First-principles data

Within HSE06, B on Si's site next to interstitial Na in alpha-quartz SiO2 [P3221] (charge +1, spin 1/2, about C1 symmetry, nucleus: O with 2 Si at 1.60 to 1.62 Å, 2.5 Å from the atom with the most spin) (remark: not fully relaxed) is found to have a net p spin on the atom (in its PAW sphere) of 0.053 electrons.
Within HSE06, Ni incorporated on the Zr sublattice in monoclinic zirconium(IV) oxide (charge -2, spin 1, about C1 symmetry, nucleus: O with 3 Zr at 2.11 to 2.21 Å and 1 Ni at 2.21 Å, 2.21 Å from the atom with the most spin) is found to have a net p spin on the atom (in its PAW sphere) of 0.021 electrons.
The complex formed by C incorporated on the O sublattice and Si incorporated on the Hf sublattice in ferroelectric orthorhombic hafnium(IV) oxide (charge +1, spin 1/2, on the O site with 4 Hf at a mean 2.18 Å, about C1 symmetry, nucleus: O with 3 Hf at 2.02 to 2.14 Å, 3.14 Å from the atom with the most spin) was studied in HSE06 (remark: the electron may be partly the host's own), where its net p spin on the atom (in its PAW sphere) equals 0.014 electrons.
Pt incorporated on the Al sublattice in sapphire (aluminum(III) oxide) (charge -2, spin 1/2, about C1 symmetry, nucleus: O with 4 Al at 1.86 to 1.99 Å, 2.82 Å from the atom with the most spin) was studied in HSE06 (remark: this charge is never the stable one), where its net p spin on the atom (in its PAW sphere) equals 0.005 electrons.
The complex formed by Al incorporated on the Hf sublattice and Y incorporated on the Hf sublattice in ordered Hf$_{0.5}$Zr$_{0.5}$O$_{2}$ [#7] (polar orthorhombic phase, Hf and Zr in alternate (001) planes, charge -1, spin 1/2, about C1 symmetry, nucleus: O with 1 Zr at 2.06 Å, 1 Hf at 2.10 Å and 1 Y at 2.14 Å, 2.92 Å from the atom with the most spin) was studied in HSE06 (remark: this charge is never the stable one), where its net p spin on the atom (in its PAW sphere) equals 0.017 electrons.
Within HSE06, Rh incorporated on the Ge sublattice in rutile germanium(IV) oxide [#136] (charge +1, spin 1, about D2h symmetry, nucleus: O with 2 Ge at 1.89 to 1.95 Å and 1 Rh at 1.91 Å, 1.91 Å from the atom with the most spin, mean of 4 alike) is found to have a net p spin on the atom (in its PAW sphere) of 0.130 electrons.
Mg on B's site next to a vacancy of N in h-BN [P63/mmc] (at the measured lattice, charge +1, spin 1/2, about Cs symmetry, nucleus: N with 3 B at 1.46 to 1.49 Å, 2.5 Å from the atom with the most spin, mean of 2 alike) was studied in HSE06, where its net p spin on the atom (in its PAW sphere) equals 0.005 electrons.
Rh on Ga's site in wurtzite GaN [P63mc] (charge +1, spin 1/2, about C1 symmetry, nucleus: N with 3 Ga at 1.94 to 1.99 Å and 1 Rh at 1.98 Å, 1.98 Å from the atom with the most spin) was studied in HSE06, where its net p spin on the atom (in its PAW sphere) equals 0.080 electrons.
Within HSE06, the complex formed by O incorporated on the N sublattice and Zn incorporated on the Al sublattice in aluminium nitride (AlN) (charge +1, spin 1/2, about Cs symmetry, nucleus: N with 4 Al at 1.88 to 1.90 Å, 2.96 Å from the atom with the most spin) is found to have a net p spin on the atom (in its PAW sphere) of 0.035 electrons.